Mg2InSbN4 in Pmn21; DFT-r2SCAN; largest longitudinal e 1.24 C/m²; largest longitudinal d 8.4 pC/N; largest shear d 11.2 pC/N; size of hydrostatic d 0.8 pC/N; largest longitudinal g 78.8 mV m/N; largest thickness coupling k2 7.1 %
Y3CuGeSe7 in P63; DFT-r2SCAN; largest longitudinal e 1.52 C/m²; largest longitudinal d 64.1 pC/N; largest shear d 68.0 pC/N; size of hydrostatic d 20.3 pC/N; largest longitudinal g 246 mV m/N; largest thickness coupling k2 22.1 %
CaIn2ZrO6 in R3; DFT-r2SCAN; largest longitudinal e 0.31 C/m²; largest longitudinal d 2.8 pC/N; largest shear d 6.2 pC/N; size of hydrostatic d 1.4 pC/N; largest longitudinal g 22.9 mV m/N; largest thickness coupling k2 0.3 %
PtSnTe in P213; DFT-r2SCAN; largest longitudinal e 0.10 C/m²; largest longitudinal d 1.0 pC/N; largest shear d 1.7 pC/N; size of hydrostatic d 0.0 pC/N; largest longitudinal g 3.0 mV m/N; largest thickness coupling k2 0.0 %
Sr2P6O17 in P21; DFT-r2SCAN; largest longitudinal e 0.68 C/m²; largest longitudinal d 10.2 pC/N; largest shear d 9.7 pC/N; largest longitudinal g 145 mV m/N; largest clamped film e31f 0.28 C/m²; largest harvesting figure 1.4 GPa
La3AgSnS7 in P63; DFT-r2SCAN; largest longitudinal e 1.13 C/m²; largest longitudinal d 29.8 pC/N; largest shear d 33.9 pC/N; size of hydrostatic d 3.6 pC/N; largest longitudinal g 146 mV m/N; largest thickness coupling k2 8.9 %
KAsSe2 in Cc; r2SCAN+rVV10 and r2SCAN; largest longitudinal e 0.17 C/m²; largest longitudinal d 7.6 pC/N; largest shear d 15.5 pC/N; size of hydrostatic d 10.7 pC/N; largest longitudinal g 120 mV m/N; largest thickness coupling k2 1.1 %
In2CrVO6 in R3; r2SCAN+U and HSE06; largest longitudinal e 1.52 C/m²; largest longitudinal d 10.6 pC/N; largest shear d 20.6 pC/N; size of hydrostatic d 4.5 pC/N; largest longitudinal g 73.6 mV m/N; largest thickness coupling k2 6.4 %
AgMgGaSe3 in Cm; r2SCAN+rVV10 and r2SCAN; largest longitudinal e 0.23 C/m²; largest longitudinal d 5.0 pC/N; largest shear d 13.4 pC/N; size of hydrostatic d 0.5 pC/N; largest longitudinal g 65.8 mV m/N; largest thickness coupling k2 0.8 %
Sr4SbAsO in I4mm; r2SCAN+rVV10 and r2SCAN; largest longitudinal e 0.74 C/m²; largest longitudinal d 11.7 pC/N; largest shear d 11.4 pC/N; size of hydrostatic d 5.4 pC/N; largest longitudinal g 85.5 mV m/N; largest thickness coupling k2 5.3 %
Ca2ZnSb2 in Cmc21; r2SCAN+rVV10 and r2SCAN; largest longitudinal e 1.38 C/m²; largest longitudinal d 65.7 pC/N; largest shear d 71.9 pC/N; size of hydrostatic d 28.7 pC/N; largest longitudinal g 225 mV m/N; largest thickness coupling k2 22.2 %
Zn3GeTe2F6 in C2; DFT-r2SCAN; largest longitudinal e 0.40 C/m²; largest longitudinal d 8.3 pC/N; largest shear d 16.5 pC/N; size of hydrostatic d 2.8 pC/N; largest longitudinal g 94.4 mV m/N; largest thickness coupling k2 2.4 %